DFT results

Crystal & Symmetry & Theory & Result \\
\hline
hexagonal Zr$_{6}$RhIn$_{2}$ intermetallic & P$\bar{6}$2m & r²SCAN & n(In 5p) per atom summed over filled states 2.5; normalized first moment of the occupied In 5p projected density of states about E$_{F}$ -2.08 eV \\
monoclinic Ce$_{2}$AlVO$_{6}$ (cerium aluminum vanadium oxide) & P2$_{1}$/c & r2SCAN+U & n(V 3d) per atom summed over filled states 3.1; barycentre of the filled part of the V 3d band referenced to the valence band edge E$_{v}$ -3.02 eV; n(O 2p) per atom summed over filled states 5.0; barycentre of the filled part of the O 2p band referenced to the valence band edge E$_{v}$ -4.63 eV \\
C5H6O3 & P212121 & r2SCAN+rVV10 & n(C 2p) per atom summed over filled states 2.6; barycentre of the filled part of the C 2p band referenced to the valence band edge E$_{v}$ -4.37 eV; n(H 1s) per atom summed over filled states 0.7; barycentre of the filled part of the H 1s band referenced to the valence band edge E$_{v}$ -4.07 eV; n(O 2p) per atom summed over filled states 4.5; barycentre of the filled part of the O 2p band referenced to the valence band edge E$_{v}$ -3.20 eV \\
Pd2AuTe4 & C2/m & r2SCAN+rVV10 & n(Te 5p) per atom summed over filled states 4.2; normalized first moment of the occupied Te 5p projected density of states about E$_{F}$ -3.66 eV \\